{"formula": "Re(0001) bearing 5.7 terrace Cl per nm²", "case": "etch step *ReO3 + *Cl → ReO3Cl(g) (the Re is an adatom, and takes Cl from the terrace), periodic surface cell, 1.05 nm² in area", "xc": "r2SCAN+rVV10", "Re-Cl separation at the saddle point (bond formed in the reaction) [Å]": 2.39, "length of the shortest of 3 scissile Re-Cl bonds in the transition-state geometry [Å]": 3.52, "length of the longest of 3 scissile Re-Cl bonds in the transition-state geometry [Å]": 4.82, "lower bound for the TS imaginary mode (magnitude) [cm⁻¹]": 61}